Calculated properties

crystal, space group, theory, result
MgZnTe2, P6_3mc, LDA+U, computed energy band gap 1.34 eV
TiNb2Ru3, P4/mmm, MACE-MPA-0 (machine-learned potential), E_form -0.39 eV atom⁻¹